DFT results

Q: What does HSE06 on r2SCAN geometries give for a hydroxyl's H at an O vacancy holding two H (charge +2) in amorphous phase of InGaZnO4 (3 K/ps quench) (remark: such values missed their lab check, which had only other elements; a learned potential made the glass; some sites include a lasting rearrangement of the glass)?
A: The ²H C_Q magnitude (mean of 7 sites) is 0.252 MHz, the ²H C_Q magnitude (min. of 7 sites) is 0.197 MHz, the max. absolute ²H QCC (C_Q, 7 sites) is 0.296 MHz and the 1σ width of the distribution of ²H quadrupolar coupling (C_Q) magnitudes over 7 sites is 0.033 MHz.

Task: estimate the r2SCAN with HSE06 band edges result for Fe on Si's site in α-Si3N4 in P31c (on the 6c site with 4 N neighbours at a mean 1.74 Å) (remark: this method missed its lab check on levels).
Answer: ZPL energy for hole capture by the -2 charge state 4.33 eV, lattice relaxation energy for hole capture by the -2 charge state 0.59 eV, avg. phonon energy (h⁺ capture at q = -2) 109 meV, Huang–Rhys factor (lower bound) for hole capture in the -2 charge state 5.4, classical hole capture barrier from the configuration coordinate diagram (initial charge -2) 5.88 eV and photoluminescence linewidth at 300 K for recombination of a valence-band hole with the defect in charge state -2 0.61 eV